First-principles data

## orthorhombic CO₂ (Pbcn)
DFT (LDA) results
total energy with respect to the Pa-3 structure: 15.18 meV atom⁻¹